## ilmenite-type CdTiO3
LDA results
conduction-band effective mass: 1.98 m0

## HfZr3O8 (space group Amm2), +1.8% shear strain between [001] and [010]
GGA-PBEsol results
conduction-band effective mass: 0.79 m0

## Mg3Zn5S8 (space group Pm, #6), biaxial ε_∥ = +1%, (100) plane
LDA results
conduction-band effective mass: 0.19 m0

## ZrSi3O8 (space group P2/m)
GGA-PBE results
remark: doubtful
conduction-band effective mass: 0.83 m0

## BaB2ZrO6 (space group R-3, #148), biaxial ε_∥ = -2%, (0001) plane
GGA-PBEsol results
remark: doubtful
conduction-band effective mass: 1.68 m0

## Y2InGaO6 (space group P-6m2, #187), keeping the Sc2InGaO6 lattice
GGA-PBEsol results
conduction-band effective mass: 0.41 m0

## Zn4S3Se (space group P3m1, #156)
r²SCAN results
conduction-band effective mass: 0.18 m0

## Cs2PbSnBr6 (space group Fm-3m, #225), +1.6% uniaxial strain parallel to [001]
revTPSS results
conduction-band effective mass: 0.19 m0

## ScInO3 (space group R32, #155)
BLYP results
conduction-band effective mass: 0.37 m0

## TiSi2O6 (space group C222), +1.5% biaxial strain in the (001) plane
GGA-PBEsol results
remark: doubtful
conduction-band effective mass: 2.62 m0

## Cs2SnCl3I3 (space group R3m, #160)
PW91 results
conduction-band effective mass: 0.37 m0

## rock salt SrS (space group Fm-3m, #225), +1% uniaxial strain parallel to [001]
LAK results
remark: doubtful
conduction-band effective mass: 0.44 m0